First-principles data

Compound, Case, Method, Remark, E_ads(H₂O) per cell vs. the bare slab (negative = favourable) [eV]
a free-standing (011) film of 6 cation layers cut from polar orthorhombic (Pca21) Hf0.5Zr0.5O2, "polar axis c, Hf and Zr in alternate planes, with 3 H2O taken up on each face and 1 × (H⁺ taken off on the positive face and H⁺ added on the negative face) per 37 Å² cell", PBEsol on r²SCAN+rVV10 geometries, not checked against measurements; the bare film is only metastable, -9.313